Formula & Space group & System & Method & Result \\
\hline
RhNiSi$_{3}$Ge & Cm & - & PBEsol+DMFT & calculated band gap 0.0 eV \\
hexachlorobenzene & P2$_{1}$/c & - & r2SCANh & calculated smallest direct gap 4.411 eV \\
MgCo$_{6}$GaC$_{2}$ & Fm$\bar{3}$m & +3% [111] uniaxial strain & PET-OMat-S (machine-learned potential) & energy relative to the unstrained cell 6.476 meV/atom; uniaxial stress, positive in tension 6.517 GPa \\
ZnGa2S2TeSe & P1 & - & r²SCAN & formation energy -0.7 eV/atom \\